| compound | space group | functional | result |
|---|---|---|---|
| orthorhombic InVO3 | Pbcm | r2SCAN+U | density 4.04 g/cm³; energy above competing phases 310 meV/atom |
| trigonal MnAs2O6 | P-31m | r2SCAN | density 5.32 g/cm³; energy above competing phases -15 meV/atom; cohesive energy 4.42 eV/atom |